DFT results

We ran r2SCAN meta-GGA on Rb2MoOCl5 (I4mm) (+2% biaxial strain in the (110) plane, other dimensions held) and found that its largest local magnetic moment (spin contribution) is 0.879 Bohr magnetons, its energy relative to the unstrained structure is 1.523 meV/atom and its average in-plane normal stress (+ tensile, − compressive) is 0.552 GPa.
We ran PBEsol+SOC on CaCe2O4 (Fd-3m) and found that its largest local magnetic moment (spin contribution) is 0.857 Bohr magnetons and its maximum absolute local orbital moment is 0.611 Bohr magnetons.
We ran rev-vdW-DF2 on HgMnF6 (C2/m) and found that its largest local magnetic moment (spin contribution) is 2.700 Bohr magnetons.
When Cs3FeSe4 (I4/mmm) is calculated with LAK (remark: not the ground state), the largest local magnetic moment (spin contribution) is 3.278 Bohr magnetons.
When Ti2MnSe3S3 (Cm) is calculated with HISS, the largest local magnetic moment (spin contribution) is 3.754 Bohr magnetons.
When Ti2I5Br (Cm) is calculated with r2SCAN+rVV10, the largest local magnetic moment (spin contribution) is 0.951 Bohr magnetons.
When BaLaMn2S5 (P4/mmm) (-0.75% biaxial strain in the (001) plane) is calculated with HSE06 hybrid DFT, the largest local magnetic moment (spin contribution) is 4.152 Bohr magnetons.
When CrAs2 (chromium diarsenide) (Pnn2) (at 10 GPa) is calculated with mBJ, the largest local magnetic moment (spin contribution) is 2.202 Bohr magnetons.